Q: What does PBEsol+D3(BJ) give for montroydite (HgO) (space group Pnma) (-2% biaxial strain in the (001) plane) (remark: doubtful: it relaxed to a cell whose proportions differ from the given one's by over 8%)?
A: The ΔE vs. the undeformed cell is 3.360 meV per atom and the mean in-plane stress (negative in compression) is -1.923 GPa.